First-principles data

- Ge6SiC5 in Cm, no. 8: LAK D(E) averaged from about 0.4 eV below to about 0.4 eV above EF 0.177 states/eV per atom
- Nb3Ta2TiN6 in Cm, no. 8: LAK D(E) averaged from about 0.4 eV below to about 0.4 eV above EF 0.323 states/eV per atom
- Zn4PtMn3 in Cmmm, no. 65, FM ordering: PBE D(E) averaged from about 0.4 eV below to about 0.4 eV above EF 0.633 states/eV per atom, spin polarization around the Fermi energy -46.80 %, largest atomic spin magnetic moment 3.106 μ_B
- TaWS4 in Pm, no. 6, with the lattice vectors of WReS4: PBE+D3(BJ) D(E) averaged from about 0.4 eV below to about 0.4 eV above EF 0.421 states/eV per atom
- Ta7ZrSi8 in Amm2, no. 38: PBEsol D(E) averaged from about 0.4 eV below to about 0.4 eV above EF 0.395 states/eV per atom
- IrTi5Hf2Si8 in Pm, no. 6, under biaxial strain of +2.4% in the (010) plane: PBEsol D(E) averaged from about 0.4 eV below to about 0.4 eV above EF 0.500 states/eV per atom, strain-induced change in total energy 13.42 meV/atom, avg. in-plane stress (+ = tension) 5.760 GPa
- HfV3Si8 in Amm2: r2SCAN D(E) averaged from about 0.4 eV below to about 0.4 eV above EF 0.471 states/eV per atom
- Co3N4 in Fd-3m, no. 227: SCAN D(E) averaged from about 0.4 eV below to about 0.4 eV above EF 0.561 states/eV per atom
- Pd2Pt3Co5 in P2/m, no. 10, AFM, alternating (010) planes: LDA (VWN) D(E) averaged from about 0.4 eV below to about 0.4 eV above EF 1.685 states/eV per atom, largest atomic spin magnetic moment 1.621 μ_B
- WZr2HfF12 in R-3m, no. 166, under uniaxial strain of -1.5% in the [1-100] direction: optB88-vdW D(E) averaged from about 0.4 eV below to about 0.4 eV above EF 0.515 states/eV per atom
- AlMg10As in Amm2, no. 38, under uniaxial strain of +1.2% in the [010] direction: MS2 D(E) averaged from about 0.4 eV below to about 0.4 eV above EF 0.367 states/eV per atom
- Cu6SbAsSe8 in Amm2, no. 38, under biaxial strain of -0.75% in the (001) plane: LDA D(E) averaged from about 0.4 eV below to about 0.4 eV above EF 0.385 states/eV per atom
- TaSi7C8 in R3m, no. 160, [0001] axis strained by +2.4%, remaining dimensions unchanged: PBE (remark: doubtful: the average over energy may be far from the value at the Fermi level itself, and can even change the other way) D(E) averaged from about 0.4 eV below to about 0.4 eV above EF 0.150 states/eV per atom
- Ti3CN2 in C2/m, no. 12, ordered C2/m structure: r2SCAN D(E) averaged from about 0.4 eV below to about 0.4 eV above EF 0.335 states/eV per atom, energy difference ΔE with respect to the C2/c ordered configuration 1.293 meV/atom
- NbMo2TiS8 in P3m1, no. 156, under biaxial strain of +1% in the (0001) plane: GFN1-xTB (tight binding) D(E) averaged from about 0.4 eV below to about 0.4 eV above EF 0.447 states/eV per atom, strain-induced change in total energy 2.006 meV/atom, avg. in-plane stress (+ = tension) 1.679 GPa
- W3KO9 in P6mm, no. 183, under uniaxial strain of +1.6% in the [0001] direction: PBE D(E) averaged from about 0.4 eV below to about 0.4 eV above EF 0.130 states/eV per atom, strain-induced change in total energy 5.482 meV/atom, uniaxial stress (tension positive) 7.817 GPa
- Nb2ZrBa3O9 in P4/mmm, no. 123: r2SCAN D(E) averaged from about 0.4 eV below to about 0.4 eV above EF 0.182 states/eV per atom
- ordered Zr0.5Ti0.5SnSe4 in P2/m, no. 10: PBEsol D(E) averaged from about 0.4 eV below to about 0.4 eV above EF 0.324 states/eV per atom
- NiCoHfSi2 in F222, no. 22, ordered I-4m2 structure: r2SCAN D(E) averaged from about 0.4 eV below to about 0.4 eV above EF 0.412 states/eV per atom, spin polarization around the Fermi energy 4.51 %, largest atomic spin magnetic moment 0.839 μ_B
- Co6MgSi4Ge2 in P3m1, no. 156, +2% biaxial (0001) strain at constant perpendicular cell length: BLYP D(E) averaged from about 0.4 eV below to about 0.4 eV above EF 0.505 states/eV per atom
- ordered NbS0.75Se0.75Te0.5 in P3m1, no. 156: optB88-vdW (remark: doubtful) D(E) averaged from about 0.4 eV below to about 0.4 eV above EF 0.770 states/eV per atom
- WTa3S8 in Imm2, no. 44, under biaxial strain of -1.2% in the (010) plane: PBE+D3(BJ) D(E) averaged from about 0.4 eV below to about 0.4 eV above EF 0.500 states/eV per atom, strain-induced change in total energy 4.700 meV/atom, avg. in-plane stress (+ = tension) -3.459 GPa
- SnWS4 in Imma, no. 74, [010] axis strained by +1%, remaining dimensions unchanged: rev-vdW-DF2 D(E) averaged from about 0.4 eV below to about 0.4 eV above EF 0.396 states/eV per atom
- Pt2La3 in R-3, no. 148: PBEsol D(E) averaged from about 0.4 eV below to about 0.4 eV above EF 0.950 states/eV per atom
- manganese in Fmmm, no. 69: r2SCAN D(E) averaged from about 0.4 eV below to about 0.4 eV above EF 1.159 states/eV per atom, largest atomic spin magnetic moment 2.369 μ_B; vs experiment: Mn (α (A12), I-43m): ordered moment = 0.5 μB (for Mn, 24g2 site)
- ordered Ta0.25Nb0.75Co2 in R3m, no. 160: PBEsol D(E) averaged from about 0.4 eV below to about 0.4 eV above EF 1.550 states/eV per atom, spin polarization around the Fermi energy -6.01 %, largest atomic spin magnetic moment 0.252 μ_B
- ReTaSi in Ima2, no. 46, under biaxial strain of +1.5% in the (100) plane: LAK D(E) averaged from about 0.4 eV below to about 0.4 eV above EF 0.398 states/eV per atom
- orthorhombic dimolybdenum carbide, pressure: 2.5 GPa: PBE D(E) averaged from about 0.4 eV below to about 0.4 eV above EF 0.584 states/eV per atom
- ReMn2Cu3Al6 in C2/m, +1.5% uniaxial strain along [001]: PBE D(E) averaged from about 0.4 eV below to about 0.4 eV above EF 0.470 states/eV per atom, spin polarization around the Fermi energy -19.83 %, largest atomic spin magnetic moment 2.484 μ_B, strain-induced change in total energy 0.781 meV/atom, uniaxial stress (tension positive) 1.291 GPa
- pentlandite nonacobalt octasulfide: PBEsol D(E) averaged from about 0.4 eV below to about 0.4 eV above EF 0.440 states/eV per atom
- Co4Fe2AlGe in P4/nmm: PBE (remark: doubtful: the average over energy may be far from the value at the Fermi level itself, and can even change the other way) D(E) averaged from about 0.4 eV below to about 0.4 eV above EF 0.511 states/eV per atom, spin polarization around the Fermi energy -21.72 %
- TiCrCN in Pmmm, no. 47, under +3% shear between [010] and [001]: PBEsol D(E) averaged from about 0.4 eV below to about 0.4 eV above EF 0.245 states/eV per atom, largest atomic spin magnetic moment 2.048 μ_B, strain-induced change in total energy 4.763 meV/atom, σ_shear 5.561 GPa